DFT results

Task: estimate the r²SCAN+U shifted to the HSE06 gap result for K2CeCoO4 (No. 82).
Answer: ordinary refractive index at 589 nm 1.99 and refractive index n_c at 589 nm 1.95

Q: What does r²SCAN+rVV10 shifted to the HSE06 gap give for Sc(NH3)Cl3 (No. 2)?
A: The refractive index for 589 nm light polarised at an angle of 16° to the a-axis is 1.75, the index of refraction at 38° to the b-axis for a wavelength of 589 nm is 1.78 and the index of refraction at 53° to the b-axis for a wavelength of 589 nm is 1.80.

Q: What does r²SCAN+U shifted to the HSE06 gap give for Cs2UBr2Cl4 (No. 139)?
A: The ordinary refractive index at 589 nm is 1.73 and the refractive index n_c at 589 nm is 1.75.

Q: What does r²SCAN shifted to the HSE06 gap give for Mg2CrTaN4 (No. 10)?
A: The refractive index at 589 nm normal to the ab plane is 2.87, the refractive index along the a axis at 589 nm is 3.42 and the refractive index at 589 nm for light polarized along b is 3.45.